Simulation summary

Within r²SCAN+rVV10, a surface Co atom (bonded to 7 Si, and to S of the adsorbate; 0.6 Å below the adsorbate-free surface's top heavy atom) beside intact adsorbed SO2 on uncovered (111) face of CoSi2 with a terminal silicon–cobalt–silicon trilayer (θ = 0.91 nm⁻²) is found to have a shortest bond length Co-Si of 2.28 Å, a longest bond length Co-Si of 2.36 Å and a bond length Co-S (to the adsorbate) of 2.15 Å.